DFT results

r2SCAN+rVV10 gives bis(1-dimethylamino-2-methyl-2-propoxo)germanium adsorbed on hydroxylated α-Al2O3(0001), with 15.3 bridging OH per nm² (coverage 0.73 per nm², intact) a total Bader charge summed over the adsorbate atoms, net of nuclear charge of 0.05 e and a vacuum level shift ΔE_vac due to adsorption of -0.52 eV.
HSE06 (partly with r2SCAN force constants) + T-matrix and Boltzmann transport predicts that In-site Be in InAs (charge -1, no free-carrier scattering, 1e20 defects/cm³) (remark: the same calculation in r2SCAN missed its lab check on dopants that give free carriers; the defect's scattering is probably a little low) has a κ_L (300 K, boundary MFP 20 nm) of 2.84 W/(m·K), a κ_L (300 K, boundary MFP 100 nm) of 5.95 W/(m·K) and a κ_L (300 K, boundary MFP 1000 nm) of 12.2 W/(m·K).
r²SCAN gives an O atom (bonded to 3 In and 1 Zn; 3.72 Å from the defect) at interstitial H (charge +1; as a hydroxyl; nearest metals Ga at 2.4 Å, In at 2.6 Å, In at 2.9 Å, In at 3.1 Å and In at 3.3 Å) in amorphous In-Ga-Zn oxide (In:Ga:Zn = 10:1:1) (remark: not checked against measurements; a learned potential made the glass; includes a lasting rearrangement of the glass; without the cell's charged background, about 0.2 eV higher per unit of positive charge; with the core hole its sign may differ) an initial-state O 1s core-level binding energy shift relative to the O average in the defect-free film of 0.43 eV and an O 1s binding energy shift without final-state effects, relative to the same atom in the absence of the defect of 0.07 eV.
r²SCAN predicts that Co-site Re in CoSi (space group P2_13) (remark: not checked against measurements; it's magnetic in only some functionals) has a ΔE_f relative to the most stable Re site (Co-rich limit set by E_f = 0 for a native defect) of 0.10 eV, a ΔE_f relative to the most stable Re site (Si-rich limit set by E_f = 0 for a native defect) of 0.00 eV and a formation energy relative to the most stable Re site, at the midpoint of the chemical potential range of 0.00 eV.
transition-state theory on optB88-vdW//r2SCAN+rVV10 predicts that the reaction O-H* + HfCl4 → O-HfCl3* + HCl at a full inhibitor layer of butanoic acid (bound by nPrCOOH + OH* → C4H7O2* + H2O; 3.4 per nm²) on amorphous SiO2 film surface with an areal OH density of 4.1/nm² (1.45 nm² cell, gas at 10 Pa) (remark: not checked against measurements; from a constrained structure, not a true saddle; one patch of a glass that a learned potential made; the slab has a lower form; with estimated vibrations) has a lg(k/s⁻¹) for the reaction starting from the adsorbed state, 250 °C of -6.3.
transition-state theory on rev-vdW-DF2//r2SCAN+rVV10 predicts that the etch step (*Si)2Si(OH)2 + H2O(g) → (*Si)Si(OH)3 + *SiH (H2O breaking the Si-Si back bond; once the site has reacted with 1 H2O) on H-terminated Si0.5Ge0.5(100)-(2×1) with one H per dimer atom (at the Si that starts bonded to O at 1.64, O at 1.65, Si at 2.36 and Si at 2.36 Å, whose 2.36 Å bond breaks, 1.22 nm² cell) (remark: r2SCAN+rVV10 missed its lab check on barriers; one random arrangement of the alloy) has a log10(r/s⁻¹) for barrier crossing per vacant site from the gas at 1 Torr and 25 °C of -12.7, a log10(r/s⁻¹) for barrier crossing per vacant site from the gas at 1 Torr and 250 °C of -6.6, a log10(r/s⁻¹) for barrier crossing per vacant site from the gas at 1 Torr and 600 °C of -3.3, a log10 k (k in s⁻¹, reaction from the adsorbed state, 25 °C) of -9.7, a log10 k (k in s⁻¹, reaction from the adsorbed state, 250 °C) of -0.6 and a log10 k (k in s⁻¹, reaction from the adsorbed state, 600 °C) of 4.2.
r2SCAN+rVV10//rev-vdW-DF2 gives HCl on Co/Si-terminated CoSi2(110) (remark: the same calculation in rev-vdW-DF2 missed its lab check on binding energies) a ΔG_ads (harmonic approximation, 200 °C, 10 Pa) of 0.64 eV, a ΔG_ads (harmonic approximation, 300 °C, 10 Pa) of 0.83 eV and a ΔG_ads (harmonic approximation, 400 °C, 10 Pa) of 1.03 eV.
harmonic transition-state theory on RPBE//rev-vdW-DF2 gives CH3C(CH3)N* dissociation to CH3C(CH2)N* + H* over the hexagonal MoSi2(10-11) surface with Si termination a log10 k_fwd (s⁻¹) at 200 °C of -0.7, a log10 k_fwd (s⁻¹) at 300 °C of 1.6, a log10 k_fwd (s⁻¹) at 400 °C of 3.2 and a log₁₀(k_−1/s⁻¹), reverse step, per site with θ = 1 for each reacting adsorbate, T = 300 °C of 4.8.